crystal & space group & functional & remark & density of electronic states g(E) within roughly 0.4 eV on either side of the Fermi level [states/eV per atom] & electron spin polarization in an energy window around EF [%] & highest spin magnetic moment among all atomic sites [μB] \\
\hline
Fe6PtNi5 & Cmmm & HSE06 hybrid DFT & doubtful: the cells may be in different spin or electronic states, so their differences needn't come from the stated change & 0.420 & -50.35 & 3.345 \\